Calculated properties

Compound & Symmetry & Case & Theory & Remark & Result \\
\hline
In1 S6 Sb3 & P2$_{1}$/m & 2D form, number of layers: 1 & HISS+SOC & - & theoretical bandgap energy 1.95 eV \\
CdZn4Se4Te & Imm2 & (100) surface, 8.2 Å film & HSEsol & doubtful: it includes the strain energy of another functional's geometry & surface formation energy 0.36 J m-2 \\